Nb4Ru3Mo2 (space group P-3m1) | PBEsol | bulk modulus B_0: 246 GPa
M'-lutetium tantalate, (100) plane strained biaxially by -2.4% | PBEsol | elastic strain energy: 12.35 meV/atom | ⟨σ_∥⟩ (tension positive): -7.281 GPa
PbSi4GeC4 (space group Cm) | HSE06 | DOS within ~0.2 eV of E_F: 0.086 states/eV per atom
BaMgSF2 (space group P4mm) | LDA | calculated band gap: 2.93 eV